Simulation summary

Formula & Space group & Case & Method & Result \\
\hline
Ca2PbCl6 & P-31m & - & DD-r²SCANH & theoretical smallest valence-to-conduction band gap at the same k-point 6.441 eV \\
PbVS$_3$ & No. 36 & spins ferromagnetic & DFT-PBEsol & net magnetic moment μ 0.20 μ_B/atom \\
InSbS2 & R3m & +1.5% biaxial strain in the (0001) plane & r²SCAN+rVV10 & out-of-plane strain ε$_⊥$ for the (0001) orientation -1.640 % \\
BaZnCd$_6$ & No. 123 & - & PET-MAD-S 1.6 (machine-learned potential) & softest optical mode frequency at q = 0 (negative if unstable) 39.38 1/cm \\